{"compound": "an O vacancy near the interface of amorphous SiO2 on amorphous InGaZnO4", "system": "3.1 Å into the amorphous InGaZnO4 from interface 2, total charge +2, reaction: H in the O vacancy + H on a nearby anion → the vacancy + H2", "method": "HSE06", "remark": "one path at one site in one model; the H2 is bound to the site; the end is hardly a minimum; the reactants have a lower arrangement; not checked against measurements", "energy of the final state relative to the initial state [eV]": 1.10}
{"compound": "a Si dangling bond (backed by two Si and one O) near the interface of Al2O3 on Si(001)", "system": "0.6 Å into the Si from interface 1, the upper (001) face of Si against Al2O3, total charge 0, reaction: Si• + HCl → Si-Cl + H", "method": "LC-ωPBE", "remark": "one path at one site in one model; the released atom ends up bonded, not free; the products have a lower arrangement; not checked against measurements", "energy of the final state relative to the initial state [eV]": -0.79}
{"compound": "near-interface Si dangling bond with two Si and one Ge back-bonds in the HfO2/SiO2/Si-strained Si0.5Ge0.5(001) stack", "system": "0.6 Å into the Si0.5Ge0.5 from interface 4, the lower (001) face of Si0.5Ge0.5 against SiO2, total charge 0, reaction: Si• + H2 → Si-H + H", "method": "LC-ωPBE", "remark": "one path at one site in one model; the released atom ends up bonded, not free; the products have a lower arrangement; the same calculation in HSE06 missed its lab check", "energy of the final state relative to the initial state [eV]": 0.35}
{"compound": "N DB with three Ga back bonds near the SiO2/GaN interfaces on the polar faces", "system": "1.0 Å into the GaN from interface 2, the N face, (000-1), of GaN against SiO2, total charge 0, reaction: among the atoms of N-H + H′2, a step that breaks H-H and forms N-H and Si-H", "method": "r²SCAN+rVV10", "remark": "one path at one site in one model; not checked against measurements", "energy of the final state relative to the initial state [eV]": 0.17}
{"compound": "regular Al-O bonding site near the all-amorphous interface of Al2O3 on InGaZnO4", "system": "0.3 Å into the amorphous InGaZnO4 from interface 1, total charge 0, reaction: among the atoms of Al-O + HF, a step that breaks In-O, In-O, In-O, In-O, In-O, O-Al and O-H and forms In-F, In-O, In-O, In-O, In-O, O-Al and O-H", "method": "HISS", "remark": "one path at one site in one model; may include a change elsewhere in the stack; not checked against measurements", "energy of the final state relative to the initial state [eV]": 0.17}
{"compound": "V_O near the a-Al2O3/a-SiO2 interface", "system": "0.5 Å into the amorphous SiO2 from interface 1, total charge +1, reaction: H in the O vacancy → the vacancy + H on a nearby anion", "method": "HISS", "remark": "one path at one site in one model; the products have a lower arrangement; not checked against measurements", "energy of the final state relative to the initial state [eV]": 1.54}
{"compound": "a C dangling bond (backed by three Si) near the interface of SiO2 on the polar faces of 4H-SiC", "system": "0.8 Å into the 4H-SiC from interface 2, the C face, (000-1), of 4H-SiC against SiO2, total charge 0, reaction: C• + H2 → C-H + H", "method": "HISS", "remark": "one path at one site in one model; the H2 is bound to the site; the released atom ends up bonded, not free; the same calculation in HSE06 missed its lab check", "energy of the final state relative to the initial state [eV]": -1.10}
{"compound": "dangling-bond center Ga2Al≡As• near the interface between Al2O3 and an As-terminated GaAs(001) substrate", "system": "1.0 Å into the GaAs from interface 2, the lower As-terminated (001) face of GaAs against Al2O3, total charge 0, reaction: As• + H2O → As-OH + H", "method": "RPBE", "remark": "one path at one site in one model; the released atom ends up bonded, not free; an end point may not be fully relaxed; the path dips below its start; the reactants have a lower arrangement; the products have a lower arrangement; not checked against measurements", "energy of the final state relative to the initial state [eV]": 1.13}
{"compound": "near-interface Si dangling bond (back bonds: 2 Si, 1 O) in a HfO2/SiO2/Si(001) stack", "system": "0.6 Å into the Si from interface 1, the upper (001) face of Si against SiO2, total charge 0, reaction: Si-H + H2O → Si-OH + H2", "method": "HISS", "remark": "one path at one site in one model; the molecule starts bonded to another atom; the products have a lower arrangement; not checked against measurements", "energy of the final state relative to the initial state [eV]": 1.92}
{"compound": "N3≡Ga• dangling bond near the Si3N4/Al0.25Ga0.75N polar-face interfaces", "system": "0.6 Å into the Al0.25Ga0.75N from interface 1, the metal face, (0001), of Al0.25Ga0.75N against Si3N4, total charge 0, reaction: Ga• + H2 → Ga-H + H", "method": "r²SCAN+rVV10", "remark": "one path at one site in one model; the released atom ends up bonded, not free; an end point may not be fully relaxed; the path dips below its start; not checked against measurements", "energy of the final state relative to the initial state [eV]": 0.24}
{"compound": "threefold-coordinated Si atom with one dangling bond and three Si neighbours, near the interface between SiO2 and Si(001)", "system": "0.7 Å into the Si from interface 2, total charge 0, reaction: Si• + H2 → Si-H + H", "method": "LC-ωPBE", "remark": "one path at one site in one model; the released atom ends up bonded, not free; an end point may not be fully relaxed; the path dips below its end; the same calculation in HSE06 missed its lab check", "energy of the final state relative to the initial state [eV]": 0.15}
{"compound": "threefold-coordinated Si atom bonded to two N and one O, close to the Si2N2O/Si(001) interface", "system": "3.5 Å into the amorphous Si2N2O from interface 1, total charge +1, reaction: among the atoms of Si-H + H on an anion, a step that breaks O-H and forms H-H", "method": "HSE06", "remark": "one path at one site in one model; the H2 is bound to the site; the end is hardly a minimum; not checked against measurements", "energy of the final state relative to the initial state [eV]": 0.66}
{"compound": "missing O atom near the interface of a Si4O5N2 film on Si(001)", "system": "0.3 Å into the amorphous Si4O5N2 from interface 1, total charge 0, reaction: Si-Si + NH3 → Si-NH2 + H-Si", "method": "HISS", "remark": "one path at one site in one model; an end point may not be fully relaxed; the path dips below its start; not checked against measurements", "energy of the final state relative to the initial state [eV]": -0.96}
{"compound": "a regular Si-O bond near the interface of amorphous La2O3 on amorphous SiO2", "system": "2.7 Å into the amorphous SiO2 from interface 1, total charge 0, reaction: Si-O + a free H atom → Si• + H-O", "method": "HISS", "remark": "one path at one site in one model; an end point may not be fully relaxed; may include a change elsewhere in the stack; the path dips below its end; not checked against measurements", "energy of the final state relative to the initial state [eV]": -0.20}
{"compound": "a Si dangling bond (backed by one Ge, one O and one Si) near the interface of HfO2/SiO2 on Si0.75Ge0.25(001) strained to Si", "system": "0.6 Å into the Si0.75Ge0.25 from interface 1, the upper (001) face of Si0.75Ge0.25 against SiO2, total charge 0, reaction: among the atoms of Si-Cl + H2O, a step that breaks Si-Cl and O-H and forms Si-O, Hf-Cl and O-H", "method": "HSE06", "remark": "one path at one site in one model; not checked against measurements", "energy of the final state relative to the initial state [eV]": -2.10}
{"compound": "Ge dangling bond (O_3≡Ge•) near the nitrided GeO2/Ge(001) interface", "system": "5.1 Å into the amorphous GeO2 from interface 1, total charge 0, reaction: Ge• + H2 → Ge-H + H", "method": "r²SCAN", "remark": "one path at one site in one model; the end was held apart, and is no minimum; not checked against measurements", "energy of the final state relative to the initial state [eV]": 0.97}